Within DD-RSH-CAM, a neutral Ca vacancy (V_Ca) in CaGa₂O₄ (Fd3̄m, cubic) (28-atom host supercell) is found to have a calculated energy gap between occupied and unoccupied states of 3.431 eV, a net spin magnetization integrated over the cell of 2 Bohr magnetons and a highest spin magnetic moment among all atomic sites of 0.538 Bohr magnetons.

A neutral Sn-on-Hf antisite defect (Sn_Hf) (next to 5 Se and 1 Te) in Hf₂SnSe₅Te (Cm, monoclinic) (27-atom host supercell) was studied in DFT-LDA, where its calculated energy gap between occupied and unoccupied states equals 0.000 eV.